Calculated properties

## the reaction cyclo[C(C(C)(CH3))CHCHC(C)CHCH]* → cyclo[C(C(C)(CH3))CHCC(C)CHCH]* + H* on Ru(10-11)
rev-vdW-DF2 results
TS C···H distance (bond cleavage): 1.65 Å
rigid-slab imaginary frequency at the first-order saddle point, given as a positive number: 884 cm⁻¹
Bader charge on the adsorbate in the transition state (net): -1.47 e
ZPE correction to Ea,fwd: -0.14 eV